Q: What does r2SCANh give for Na2Cd4S5 (space group No. 160)?
A: The enthalpy of formation is -0.92 eV atom⁻¹.

Task: estimate the r²SCAN result for NaBa11Nd6Zn36 (space group Imm2).
Answer: enthalpy of formation -0.28 eV atom⁻¹